Q: What does r2SCAN give for ZnSe (space group R3m)?
A: The electron band mass is 0.13 m_0.
When ZnSe (F-43m) is measured, the electron mass is 0.14 m_e (298 K).

Q: What does PBEsol give for LiBiHf2O6 (space group Fm-3m, #225) (remark: doubtful)?
A: The electron band mass is 0.25 m_0.

Task: estimate the PBE result for 2H-WTe2.
Answer: electron band mass 0.42 m_0

Q: What does r2SCAN+rVV10 give for ordered MoSe0.5Te1.5 (space group Imm2, #44) (remark: doubtful)?
A: The electron band mass is 0.55 m_0.

Q: What does LDA give for monoclinic Li2MnO3 (under uniaxial strain of +0.8% in the [010] direction) (remark: doubtful)?
A: The electron band mass is 3.48 m_0.

Task: estimate the PBEsol result for Ga3Al4P2As5 (space group Cm, #8) ((010) plane strained biaxially by -1%).
Answer: electron band mass 0.33 m_0

Q: What does PBEsol give for CdF2 (space group P4_2/mnm, #136) (+2.4% biaxial strain parallel to (001), zero out-of-plane strain)?
A: The electron band mass is 0.43 m_0.
Experimentally, unstrained CdF2 (Fm-3m) has an electron mass of 0.4 m_e.

Q: What does LDA give for β-SnS (space group Cmcm, #63) (+2.4% [001] uniaxial strain, lateral dimensions fixed)?
A: The electron band mass is 0.21 m_0.
In experiments on unstrained SnS (orthorhombic, Pnma), the electron mass is 0.45 m_e (density-of-states).

Task: estimate the GFN1-xTB (tight binding) result for hexagonal BN (+1.6% [11-20] uniaxial strain, lateral dimensions fixed).
Answer: electron band mass 0.72 m_0

Q: What does PBE+D3 give for Ag5PS4Cl2 (space group Amm2, #38)?
A: The electron band mass is 0.23 m_0.

Q: What does PBE give for Li8HfO6 (space group R-3) (remark: doubtful)?
A: The electron band mass is 1.53 m_0.

Task: estimate the PBE result for SiO2 (space group P6222) (+0.5% uniaxial strain along [1-100]).
Answer: electron band mass 0.52 m_0
Experimentally, SiO2 (amorphous) has an electron mass of 0.5 m_e (film, tunnelling effective mass, thermally grown thin oxide, Fowler-Nordheim tunnelling).

Task: estimate the r2SCAN result for tetragonal PbTiO3 (space group P4mm, #99) ((110) plane strained biaxially by -3.6%).
Answer: electron band mass 0.74 m_0

Q: What does PBEsol give for Nb2O5 (space group P2/m) (-3% uniaxial strain along [010], other dimensions held) (remark: doubtful)?
A: The electron band mass is 0.67 m_0.
Experimentally, unstrained Nb2O5 (phase not stated) has an electron mass of 3 m_e (density-of-states).

Q: What does LDA give for PbGe3Se4 (space group Pm, #6) ((001) plane strained biaxially by +1.5%)?
A: The electron band mass is 0.25 m_0.

Q: What does PBE give for KLiHI (space group P4mm) (+1.5% biaxial strain in the (100) plane) (remark: doubtful)?
A: The electron band mass is 0.60 m_0.

Task: estimate the SCAN result for NaAuBr2 (space group R-3m).
Answer: electron band mass 0.27 m_0

Q: What does PBE give for RbAu3S2 (space group C2/m)?
A: The electron band mass is 0.37 m_0.

Q: What does SCAN give for NaCuMgTe2 (space group P-4m2, #115)?
A: The electron band mass is 0.15 m_0.

Task: estimate the PBE+D3(BJ) result for B4N3P (space group P-6m2, #187) (remark: doubtful: the gap is so narrow that the bands may be inverted).
Answer: electron band mass 0.06 m_0

Q: What does GLLB-SC give for MoSeTe (space group P-3m1, #164) ((0001) plane strained biaxially by +2.4%)?
A: The electron band mass is 0.79 m_0.

Task: estimate the SCAN result for ordered AlP0.2Sb0.8 (space group R3m, #160).
Answer: electron band mass 0.16 m_0

Task: estimate the AM05 result for wolframite-type MgWO4 (space group P2/c, #13) ((100) plane strained biaxially by -0.8%) (remark: doubtful: the differences between the cells may be largely numerical noise or rounding).
Answer: electron band mass 2.12 m_0

Q: What does PBE give for GaAlO3 (space group Pmn2_1, #31) ((001) plane strained biaxially by +1%)?
A: The electron band mass is 0.37 m_0.

Q: What does PBEsol give for Ca5As3H (space group P6_3/mcm, #193) ((0001) plane strained biaxially by +1%)?
A: The electron band mass is 0.92 m_0.

Task: estimate the r2SCAN+rVV10 result for Sn2BiTaO6 (space group Pmm2, #25).
Answer: electron band mass 0.64 m_0

Q: What does mBJ give for Sr2AlNbO6 (space group P4/mmm, #123) (+1.5% [100] uniaxial strain, lateral dimensions fixed) (remark: doubtful)?
A: The electron band mass is 0.52 m_0.

Q: What does WC give for Ba2ScGaO4F2 (space group I4/mmm, #139) ((110) plane strained biaxially by +1%)?
A: The electron band mass is 0.46 m_0.

Q: What does SCAN give for NaHSeO4 (space group P2_1/c, #14)?
A: The electron band mass is 0.63 m_0.

Q: What does WC give for BaCaTi2O6 (space group P4mm, #99) (remark: doubtful: it relaxed to a cell whose proportions differ from the given one's by over 8%)?
A: The electron band mass is 0.60 m_0.

Task: estimate the PBEsol result for SnSi2O6 (space group C222, #21) (at the lattice parameters of GeSi2O6).
Answer: electron band mass 0.69 m_0

Task: estimate the LDA result for CdZnSSe (space group Pmm2, #25).
Answer: electron band mass 0.08 m_0